With optB86b-vdW, we obtain for a neutral native platinum interstitial (Pt_i) in tin platinum sulfide SnPt2S6 (space group P-3m1, trigonal) (36-atom cell, from the pure elements) (remark: doubtful: it includes the strain energy of another functional's geometry) a ΔE_f of 1.39 eV.

With PBE, we obtain for neutral antimony on the indium site (Sb_In) (next to 1 P and 3 Sb) in ordered InP0.5Sb0.5 (space group P3m1, trigonal) (36-atom cell, from the pure elements) (remark: doubtful) a ΔE_f of 1.29 eV.

With PBEsol, we obtain for the neutral silicon vacancy (V_Si) (site 8 of 9) in ordered Ge0.1Si0.9 (space group R3m, rhombohedral) (30-atom cell, Ge-rich) a ΔE_f of 2.69 eV.

With r²SCAN, we obtain for a neutral native oxygen interstitial (O_i) in lithium copper oxide LiCu3O2 (space group R-3m, rhombohedral) (24-atom cell, from the pure elements) (remark: doubtful: it includes the strain energy of another functional's geometry) a ΔE_f of -0.23 eV.

Calculations on the neutral hydrogen vacancy (V_H) in boehmite (HAlO2) (space group Cmc2_1, orthorhombic) (32-atom cell, from the pure elements) with MACE-MPA-0 (machine-learned potential) (remark: doubtful: it includes the strain energy of another functional's geometry) yield a ΔE_f of 2.75 eV.

With SevenNet-0 (machine-learned potential), we obtain for the neutral oxygen vacancy (V_O) (site 2 of 4) in ordered YTa0.5Nb0.5O4 (space group C2, monoclinic) (24-atom cell, from the pure elements) a ΔE_f of 6.15 eV.

Calculations on the neutral carbon vacancy (V_C) (site 3 of 3) in zirconium tantalum carbide ZrTa5C6 (space group P-3m1, trigonal) (36-atom cell, from the pure elements) with r²SCAN (remark: doubtful) yield a ΔE_f of 0.33 eV.

Calculations on the neutral platinum vacancy (V_Pt) (next to 1 S and 5 Se) in Pt3S2Se4 (space group C2/m, monoclinic) (27-atom cell, from the pure elements) with rev-vdW-DF2 (remark: doubtful: the cell, or its vacuum, may be too small for this result) yield a ΔE_f of 2.22 eV.